First-principles data

- K2TeSe3 [No. 9]: LDA (remark: doubtful: it includes the strain energy of another functional's geometry) formation energy -0.67 eV per atom
- calcium hexafluoroplumbate(IV) [No. 148]: PBEsol (remark: doubtful: it relaxed to a cell whose proportions differ from the given one's by over 8%) hole mass (harmonic mean over directions) 7.846 m_e, shear modulus (Hill average) 11.00 GPa, Young's modulus (Hill average) 21.78 GPa, elastic constant C11 20.08 GPa, elastic constant C12 -9.16 GPa
- MnSc2S2Se2 [No. 1]: PBEsol formation energy -1.18 eV per atom
- Sr2SI2 [No. 166]: PET-OMAD-S+D3(BJ) (machine-learned potential) shear modulus (Hill average) 13.39 GPa, Young's modulus (Hill average) 33.91 GPa, elastic constant C11 48.26 GPa, elastic constant C12 14.13 GPa, elastic constant C13 14.48 GPa, elastic constant C33 36.73 GPa
- KAgSO4 [No. 82]: HSE06 volume 19.4 Å³ per atom
- Nb4SnC2P [No. 187]: PBEsol (remark: doubtful: the average over energy may be far from the value at the Fermi level itself, and can even change the other way) density of states within about 0.2 eV of the Fermi level 0.418 states/eV per atom
- Zr3SSe5 [No. 156], P = 4 GPa: r²SCAN+D3(BJ) lowest optical phonon at the zone centre (negative if imaginary) 32.89 cm⁻¹
- Al4Sb3As [No. 221]: PET-OMat-S (machine-learned potential) bulk modulus 69 GPa
- Al2BPAs2 [No. 156]: LDA calculated band gap 0.39 eV
- Ge6SiC [R3m], +1% uniaxial strain along [0001], other dimensions held: LDA calculated band gap 0.00 eV
- Nb3TiMo4 [No. 123]: MACE-MPA-0 (machine-learned potential) lowest optical phonon at the zone centre (negative if imaginary) 46.95 cm⁻¹
- Rb3CuI2 [No. 71], biaxial ε∥ = +0.5%, (001) plane: DD-RSH-CAM calculated smallest direct gap 3.811 eV
- Fe5In [No. 164]: SOGGA11 formation energy 0.07 eV per atom
- LaAg2Al2 [No. 139]: HSE06 density of states within about 0.2 eV of the Fermi level 0.448 states/eV per atom
- KZn4Sb3 [No. 123]: PBEsol volume 25.5 Å³ per atom
- Mn2Al [No. 140]: HSE06 (remark: not the ground state; doubtful) volume 12.3 Å³ per atom